Calculated properties

| crystal | symmetry | method | result |
|---|---|---|---|
| hexagonal ScGaLu₂O₆ | P6̄m2 | LDA | average electron effective mass 0.84 m₀ |
| orthorhombic ZrSrO₃ | Imma | PBEsol | calculated band gap 1.28 eV |